DFT results

| Compound | Space group | Case | Method | Remark | Result |
|---|---|---|---|---|---|
| TiWO5 | Amm2 | - | LDA | - | density of electronic states g(E) within roughly 0.2 eV on either side of the Fermi level 0.093 states/eV per atom |
| WCoGe | P-62m | (10-10) biaxial strain, ε = -3% | PBEsol | - | density of electronic states g(E) within roughly 0.2 eV on either side of the Fermi level 1.148 states/eV per atom; maximum local spin moment 0.000 μ_B; mean in-plane stress σ_∥ (positive = tensile) -10.62 GPa |
| GePb3 | P2/m | - | LDA | - | density of electronic states g(E) within roughly 0.2 eV on either side of the Fermi level 0.539 states/eV per atom |
| MnP-type nickel monosilicide | - | - | LDA | - | density of electronic states g(E) within roughly 0.2 eV on either side of the Fermi level 0.248 states/eV per atom |
| AuCd3 | Pm-3m | (001) biaxial strain, ε = -0.8% | LDA | - | density of electronic states g(E) within roughly 0.2 eV on either side of the Fermi level 0.293 states/eV per atom |
| hcp metallic lithium | P63/mmc | (11-20) biaxial strain, ε = +3.6% | AM05 | - | density of electronic states g(E) within roughly 0.2 eV on either side of the Fermi level 0.495 states/eV per atom; ⟨v_F⟩ 7.947 10⁵ m/s |
| CoAgGa2 | Amm2 | - | r²SCAN | - | density of electronic states g(E) within roughly 0.2 eV on either side of the Fermi level 0.429 states/eV per atom; ⟨v_F⟩ 5.985 10⁵ m/s |
| CoPtNi | I4mm | - | r²SCAN | - | density of electronic states g(E) within roughly 0.2 eV on either side of the Fermi level 0.795 states/eV per atom; ⟨v_F⟩ 4.119 10⁵ m/s; spin polarisation near the Fermi level -59.28 %; maximum local spin moment 2.072 μ_B |
| Na2ZnGeO4 | P-3m1 | - | PBEsol | - | density of electronic states g(E) within roughly 0.2 eV on either side of the Fermi level 0.639 states/eV per atom |
| TaCrN2 | P4/mmm | (001) biaxial strain, ε = +1.5% | optB86b-vdW | - | density of electronic states g(E) within roughly 0.2 eV on either side of the Fermi level 0.472 states/eV per atom; ⟨v_F⟩ 5.900 10⁵ m/s; spin polarisation near the Fermi level 9.60 %; maximum local spin moment 2.500 μ_B; E_strained − E_unstrained 8.993 meV per atom; mean in-plane stress σ_∥ (positive = tensile) 9.361 GPa |
| Sr2TiNbO6 | P4/mmm | - | r²SCAN | - | density of electronic states g(E) within roughly 0.2 eV on either side of the Fermi level 0.196 states/eV per atom |
| NbMoN2 | P-3m1 | +1.6% biaxial strain parallel to (0001), zero out-of-plane strain | PBE | - | density of electronic states g(E) within roughly 0.2 eV on either side of the Fermi level 0.424 states/eV per atom; ⟨v_F⟩ 5.569 10⁵ m/s; mean in-plane stress σ_∥ (positive = tensile) 10.88 GPa |
| TiNbSi2 | Cmmm | - | WC | - | density of electronic states g(E) within roughly 0.2 eV on either side of the Fermi level 0.533 states/eV per atom |
| ordered SnS0.5SeTe0.5 | P3m1 | - | rVV10 | - | density of electronic states g(E) within roughly 0.2 eV on either side of the Fermi level 0.555 states/eV per atom |
| TaRuN2 | P-6m2 | - | PBEsol | - | density of electronic states g(E) within roughly 0.2 eV on either side of the Fermi level 0.890 states/eV per atom; ⟨v_F⟩ 2.600 10⁵ m/s |
| PbFe2HfO6 | R32 | - | PBEsol | - | density of electronic states g(E) within roughly 0.2 eV on either side of the Fermi level 0.452 states/eV per atom; spin polarisation near the Fermi level -78.30 %; maximum local spin moment 2.611 μ_B |
| InNbO3 | R32 | in the unit cell of InVO3 | PBE | - | density of electronic states g(E) within roughly 0.2 eV on either side of the Fermi level 0.340 states/eV per atom |
| La2RuAlO6 | R-3 | - | PBE | - | density of electronic states g(E) within roughly 0.2 eV on either side of the Fermi level 0.471 states/eV per atom; spin polarisation near the Fermi level -92.68 %; maximum local spin moment 0.738 μ_B |
| tungsten phosphide (WP) | P63/mmc | 2.5 GPa, relaxed from the NiAs prototype | RPBE | - | density of electronic states g(E) within roughly 0.2 eV on either side of the Fermi level 0.373 states/eV per atom; ⟨v_F⟩ 6.904 10⁵ m/s |
| SnPbGe2 | Pmm2 | applied [010]–[100] shear of +4.5% | PBEsol | - | density of electronic states g(E) within roughly 0.2 eV on either side of the Fermi level 0.196 states/eV per atom; ⟨v_F⟩ 5.623 10⁵ m/s; E_strained − E_unstrained 2.820 meV per atom; shearing stress 0.660 GPa |
| Au3Ge | Fm-3m | - | WC | - | density of electronic states g(E) within roughly 0.2 eV on either side of the Fermi level 0.200 states/eV per atom; ⟨v_F⟩ 11.17 10⁵ m/s |
| La2PtAuAl6 | Cm | - | PBE | doubtful | density of electronic states g(E) within roughly 0.2 eV on either side of the Fermi level 0.376 states/eV per atom |
| PFeO3 | P4mm | at 5 GPa | PBEsol | doubtful | density of electronic states g(E) within roughly 0.2 eV on either side of the Fermi level 0.527 states/eV per atom |
| CsCl-type AgCd | - | - | rSCAN | - | density of electronic states g(E) within roughly 0.2 eV on either side of the Fermi level 0.248 states/eV per atom; ⟨v_F⟩ 15.63 10⁵ m/s |